Compound; System; Functional; Remark; Result
HCOOH* → CHOH* + O* on Mo(110) already carrying 4.5 × 10¹⁴ N(CH₃)₂/cm²; 1.12 nm² cell; RPBE//rev-vdW-DF2; "the layer rearranges into a higher form than its reference, and a lower one may exist; the reactant is unbound in this method, so this means little"; activation energy from the adsorbed reactant 0.33 eV
reaction Al(CH3CH(CH2)CH3)2(CH3)* → Al(CH3CH(CH2)CH3)2* + CH3* on Al-terminated D023-ZrAl3(110); -; rev-vdW-DF2; this method missed its lab check; "activation energy from the adsorbed reactant 0.02 eV; transition-state level on the energy profile, with the gas-phase reactant as zero -1.42 eV"
Al–Cl scission in adsorbed Al(CH₃CH(CH₂)CH₃)2Cl yielding surface-bound Al(CH₃CH(CH₂)CH₃)2 and Cl fragments on Al/Ru-terminated RuAl(110); -; r2SCAN+rVV10//rev-vdW-DF2; "the same calculation in rev-vdW-DF2 missed its lab check; the slab's lower magnetic state isn't used"; "activation energy from the adsorbed reactant 0.35 eV; transition-state level on the energy profile, with the gas-phase reactant as zero -2.61 eV"
RuCl₂(CO)₃* → RuCl(CO)₃* + Cl* on Ru(0001) with 3.9 × 10¹⁴ Cl atoms/cm² present beforehand; 1.02 nm² cell; RPBE//rev-vdW-DF2; the layer rearranges into a higher form than its reference, and a lower one may exist; activation energy from the adsorbed reactant 0.30 eV
the reaction CO2* → CO* + O* on Rh(211) precovered with 7.5 O per nm²; 1.07 nm² cell; optB88-vdW//rev-vdW-DF2; "the same calculation in rev-vdW-DF2 missed its lab check on clean surfaces' barriers; the barrier may be too high, as the path starts above the reactants' lowest state; the layer rearranges into a higher form than its reference, and a lower one may exist"; "activation energy from the adsorbed reactant 1.22 eV; ETS − E(separately adsorbed products) 0.67 eV; transition-state level on the energy profile, with the gas-phase reactant as zero 0.90 eV"
elementary step CH₂C(CH₂)NCHCHN* + * → CH₂C(CH₂)N* + CHCHN* on Al-terminated NiAl(100); -; optB88-vdW//rev-vdW-DF2; the same calculation in rev-vdW-DF2 missed its lab check; activation energy from the adsorbed reactant 1.15 eV
elementary step CHCCCHCHO* + * → CHCCCHCO* + H* on Ir(100); -; optB88-vdW//rev-vdW-DF2; the same calculation in rev-vdW-DF2 missed its lab check; activation energy from the adsorbed reactant 0.65 eV
reaction Co(iPr-amd)2* → Co(CH3CH(CH3)NC(CH2)NCH(CH3)CH3)(iPr-amd)* + H* on Si-terminated CoSi2(111) precovered with 16.1 Si per nm²; 1.49 nm² cell, iPr-amd: N,N'-diisopropylacetamidinate; rev-vdW-DF2; this method missed its lab check on clean surfaces' barriers; "activation energy from the adsorbed reactant 1.19 eV; transition-state level on the energy profile, with the gas-phase reactant as zero -0.41 eV"
SiBr₂Cl(ads) → SiBr₂(ads) + Cl(ads) on tetragonal MoSi₂(110) (Mo/Si termination); -; optB88-vdW//rev-vdW-DF2; "the same calculation in rev-vdW-DF2 missed its lab check; the saddle has no imaginary mode on a rigid slab"; activation energy from the adsorbed reactant 0.28 eV
reaction Ni(dmap)2* → Ni(CH3N(CH3)CH2C(CH3)O)(dmap)* + H* on Ni/Si-terminated NiSi(111) precovered with 2.6 Si per nm²; 1.54 nm² cell, dmap: 1-dimethylamino-2-propoxide; r2SCAN+rVV10//rev-vdW-DF2; "the same calculation in rev-vdW-DF2 missed its lab check on clean surfaces' barriers; the barrier may be too high, as the path starts above the reactants' lowest state"; "activation energy from the adsorbed reactant 1.13 eV; transition-state level on the energy profile, with the gas-phase reactant as zero -0.92 eV"
cleavage of Si₂Cl₆* to 2 SiCl₃* on Si-terminated C54-TiSi₂(111) at 3.7 N(CH₃)₂ nm⁻² precoverage; 1.36 nm² cell; optB88-vdW//rev-vdW-DF2; "the same calculation in rev-vdW-DF2 missed its lab check on clean surfaces' barriers; only an estimate, as no saddle converged"; "activation energy from the adsorbed reactant 1.80 eV; transition-state level on the energy profile, with the gas-phase reactant as zero 1.11 eV"
chlorine transfer from adsorbed SiBr₃Cl to the Si-terminated HfSi(210) surface (b < c < a setting) to form adsorbed SiBr₃; -; RPBE//rev-vdW-DF2; "the path may rise further; only an estimate, as no saddle converged; further bonds break past the saddle; the reactant is unbound in this method, so this means little"; activation energy from the adsorbed reactant 0.02 eV